DFT results

compound  symmetry  functional  remark  ΔE_mix vs. Fd-3m In₂Ir₂O₇ and Fd-3m Fe₂Ir₂O₇ [meV/atom]
Fe₃InIr₄O₁₄  R-3m  r²SCAN  not the ground state; doubtful: the cell and its end members may not have kept one structure  -3.237